Calculated properties

Calculations on interstitial H in amorphous In-Ga-Sn-Zn oxide (In:Ga:Sn:Zn = 2:1:1:2) with HSE06 (remark: a learned potential made the glass; not checked against measurements) yield a SD over sites of the lowest one-hop proton transfer barrier to another O, charge state +1 of 0.25 eV.
Calculations on amorphous indium gallium oxide (3:1 In:Ga) with one O replaced by F with HSE06 (relaxed in HSE06) (remark: a learned potential made the glass; not checked against measurements; a lower hop is often missed; one hop doesn't show how mobile it is) yield a standard deviation across sites of the lowest single-hop activation energy of F, charge +1 of 0.53 eV.
With HSE06 (relaxed in HSE06), we obtain for interstitial oxygen in amorphous indium zinc oxide (In:Zn = 1:2) (remark: a learned potential made the glass; not checked against measurements; it may sooner change its charge at some sites; a lower hop is often missed) a standard deviation over sites of the lowest single-hop barrier (charge -2, the spare oxide ion moves on) of 0.35 eV.
Calculations on interstitial Cl in amorphous In-Ga-Zn oxide (In:Ga:Zn = 4:1:1) with HSE06 (relaxed in HSE06) (remark: a learned potential made the glass; not checked against measurements; a lower hop is often missed; one hop doesn't show how mobile it is) yield a standard deviation across sites of the lowest single-hop activation energy of Cl, charge -1 of 0.46 eV.
Calculations on an O vacancy holding two H in amorphous InGaZnO4 (cooled at 3 K/ps) with r2SCAN (remark: a learned potential made the glass; not checked against measurements; in r2SCAN it would probably ionise first at some sites) yield a σ over sites of the lowest single-step Ea (2 M–H → H2, q = 0) of 0.25 eV.
Calculations on interstitial O in amorphous In-Ga-Zn oxide (In:Ga:Zn = 1:1:2) with r2SCAN (remark: a learned potential made the glass; not checked against measurements; it may sooner change its charge at most sites; a lower hop is often missed) yield a standard deviation over sites of the lowest single-hop barrier (charge 0, the O-O bond passes to another pair of O) of 0.18 eV.